DFT results

Q: What does r2SCAN meta-GGA give for a Zn atom (with a share of the trapped electrons; neighbours O at 1.94, 2.02 and 2.20 Å; nearest metal Ga at 2.60 Å; 1.49 Å from the defect) at an O vacancy (charge 0; the missing O was bonded to 1 Ga and 3 Zn; nearest metals Zn at 1.5 Å, Ga at 1.7 Å, Zn at 2.2 Å, Zn at 2.2 Å and Zn at 3.3 Å) in amorphous Ga-Zn oxide (Ga:Zn = 1:2) (remark: a learned potential made the glass)?
A: The defect-induced increase in the s-electron population of the atom's sphere is 0.04.

Q: What does r2SCAN on HSE06 geometries give for a substitutional Sr impurity at the Zr site paired with an O vacancy in baddeleyite (zirconium oxide) (charge -1, spin 1/2, on the O site with 3 Zr at a mean 2.09 Å, about C1 symmetry, nucleus: Zr with 6 O at 2.07 to 2.18 Å, with the most spin) (remark: not checked against measurements)?
A: The quadrupolar coupling constant of ⁹¹Zr is -56.0 MHz.

Task: estimate the HSE06 on r2SCAN geometries result for interstitial C at the C core of the 90° Shockley partial in cubic silicon carbide (space group F-43m) (Burgers vector 1/6⟨112⟩, line along ⟨110⟩, glide plane (111), core structure: glide set, with the double-period reconstruction, one defect per 12.3 Å of line) (remark: the same calculation in r2SCAN missed its lab check in Si).
Answer: dislocation binding energy for a Fermi level 0.55 eV above the valence band maximum, positive if attractive 4.29 eV and dislocation binding energy for a Fermi level 2.23 eV above the valence band maximum, positive if attractive 5.82 eV

Task: estimate the r2SCAN meta-GGA result for P at the coincidence boundary between Cu (111) and hexagonal wurtzite AlN (000-1) terminated by N (most stable solute position, Γ = 1/0.72 atoms/nm², 13:9 interface supercell, twisted by 13.9°, AlN lattice strained -2.2% and -2.2%) (remark: an idealized interface, with no sites tried inside the AlN).
Answer: solute-to-nearest-Cu distance for the P solute 2.26 angstrom, atoms-in-molecules (AIM) charge of the P solute atom -0.58 e and site volume of the P solute from Voronoi tessellation 11.3 Å³

Q: What does RPBE//r2SCAN+rVV10 give for the etch reaction 1/2 Cu2O(s) + HCl(g) + 2 CO(g) → CuCl(CO)2(g) + 0.5 H2O(g) of Cu2O (bulk) (space group Pn-3m) (remark: only r2SCAN+rVV10 has a lab check's verdict)?
A: The overall ΔE per removed atom is -1.25 eV.

Task: estimate the B2GP-PLYP-D3(BJ)//ωB97X-D3(BJ) result for the gas-phase dissociative ionization e⁻ + Sc(NH2)(NEtMe)2 → Sc(NH2)(NEtMe)⁺ (rearranged) + NEtMe + 2 e⁻ (remark: not checked against measurements).
Answer: thermochemical threshold at 0 K 9.03 eV

Q: What does r2SCAN ΔSCF give for an In atom (with a share of the trapped electrons; neighbours O at 2.10, 2.15, 2.19, 2.33 and 2.60 Å; nearest metal In at 3.10 Å; 1.85 Å from the defect) at an O vacancy (charge 0; the missing O was bonded to 3 In; nearest metals In at 1.7 Å, In at 1.8 Å, In at 2.1 Å, In at 3.5 Å and In at 3.8 Å) in a-In-Zn-O (cation ratio In:Zn = 5:1) (remark: not checked against measurements; a learned potential made the glass; it may ionize in a larger cell)?
A: The E_B(In 3d) − ⟨E_B(In 3d, defect-free film)⟩ is -0.26 eV.

Q: What does r2SCAN meta-GGA give for an O atom (bonded to 1 In and 2 Ga; 2.70 Å from the defect) at an O vacancy holding one H (charge -1; as H on metal; the missing O was bonded to 1 In and 2 Ga; nearest metals Ga at 2.0 Å, Ga at 2.2 Å, In at 2.3 Å, In at 2.8 Å and In at 3.5 Å) in amorphous In-Ga oxide (In:Ga = 1:1) (remark: such values missed their lab check; a learned potential made the glass; metals trap two of the electrons, and in HSE06 such forms are almost never as stable as charge +1; includes a lasting rearrangement of the glass)?
A: The electric quadrupole coupling constant C_Q of the O-17 nucleus is 5.71 MHz and the quadrupole asymmetry parameter η is 0.32.